Computed values

Formula; Space group; Case; Functional; Result
Mg2TiO4 (magnesium orthotitanate); Imma; -2.4% biaxial strain in the (010) plane; r2SCAN; "strain energy E_s 12.18 meV per atom; half-trace of the in-plane stress tensor (compression negative) -7.387 GPa"
rhombohedral antimony; R-3m; +1.5% shear strain between [11-20] and [0001]; HSE06+D3(BJ); "strain energy E_s 0.854 meV per atom; stress in shear 0.790 GPa"
β-indium monoselenide; P63/mmc; +3.6% shear strain between [1-100] and [11-20]; rev-vdW-DF2; "strain energy E_s 2.519 meV per atom; stress in shear 0.740 GPa"
Ni3Si; Pm-3m; +1.2% shear strain between [110] and [001]; GFN1-xTB (tight binding); "strain energy E_s 0.113 meV per atom; stress in shear 0.215 GPa"